At the r2SCAN with HSE06 band edges level, a lanthanum-site vacancy (V_La) in Ba2LaAg5S6 in C2/m, monoclinic (in the growth that favours it most) (remark: further charges may be stable) shows a formation energy with Fermi level at valence band top (charge +1) of 1.91 eV, a formation energy with Fermi level at valence band top (charge 0) of 2.77 eV, a formation energy with Fermi level at valence band top (charge -1) of 3.09 eV and a formation energy with Fermi level at valence band top (charge -3) of 4.11 eV.

According to HSE06, a tantalum-for-titanium substitution (Ta_Ti) in orthorhombic BaTiO3 (remark: further charges may be stable; By its imaginary polar vibration the perfect crystal would distort at 0 K, and these numbers are for the undistorted form) has an emission width at 300 K (hole capture at charge 0) of 0.64 eV.

According to HSE06, a vacancy–boron defect pair (V_Si–B_Si) in zinc-blende Si0.5Ge0.5 in F-43m, cubic (an ordered alloy) (remark: B_Si–v_Si(-3) can rearrange into a lower defect; B_Si–v_Si can rearrange into a lower defect; another spin is within 0.1 eV) has a net spin moment (charge -3) of 0 μB.

According to r2SCAN+rVV10, the (001) surface of AgOCN in P21/m (ending in O over C and N, from the bulk band edges) has an electron affinity of 4.34 eV.